DFT results

## rhombohedral C₃H₁₂GaN (R3m), at 4 GPa
DFT-LDA results
remark: doubtful
mean electron effective mass: 1.56 electron masses

## monoclinic C₇H₄Cl₂O (P2₁), under biaxial strain of +1.5% in the (001) plane
r²SCAN+D4 results
remark: doubtful
hole mass (harmonic mean over directions): 3.233 m_e

## rhombohedral IrKTe₂ (R3̄m)
MACE-MPA-0 (machine-learned potential) results
formation energy: -0.5 eV per atom

## In2W3O12 (Pbcn)
HSE06 hybrid DFT results
longest distance from O to its first shell of neighbours: 1.768 Å